Calculated properties

With revTPSS, we obtain for a slab cut parallel to the (110) plane of YScN2 (thickness ≈ 10 Å, indexed as {100} in the underlying cubic cell, In substituted for the outermost Y) an E_vac − E_CBM of 3.7 eV. Calculations on CaLaIn2 (I4/mmm) with PET-OMat-S (machine-learned potential) yield a mean atomic volume of 30 Å3/atom. With DFT-PBEsol, we obtain for neutral V(As) in rhombohedral arsenic (32-atom supercell) an average nearest-neighbor outward relaxation at the defect site of -0.121 angstrom and a largest displacement of a host atom of 0.121 angstrom. Calculations on the (101) surface of phi-AgIn2 (I4/mcm) (4.5 Å film) with DFT-PBE (remark: doubtful) yield a DOS within ~0.2 eV of E_F of 0.563 states/eV per atom. With DFT-r2SCAN, we obtain for neutral V(Si) in B20 ruthenium monosilicide (32-site supercell, μ_Si at the Si-rich limit) (remark: doubtful: it includes the strain energy of another functional's geometry) a formation energy E_f of 2.7 eV. Calculations on P substituting for Te in Cd2SeTe (P-4m2) (under -2.4% of biaxial strain in the (001) plane, 1 in 8) with optB88-vdW yield a calculated maximum bandgap in the neighbourhood of the Fermi energy of 0.214 eV and a calculated highest occupied to lowest unoccupied eigenvalue gap of 0.000 eV. With DFT-PBE, we obtain for neutral W(Hf) (site 2 of 2) in Hf2ZrW3N6 (P-6) (36-atom supercell) a DOS within ~0.4 eV of E_F of 0.208 states/eV per atom. Calculations on Pb(Cu) in CuAgGa2Se4 (I-4) (1 out of 4) with optB86b-vdW (remark: doubtful: it includes the strain energy of another functional's geometry) yield a ΔE_sub of 1.2 eV.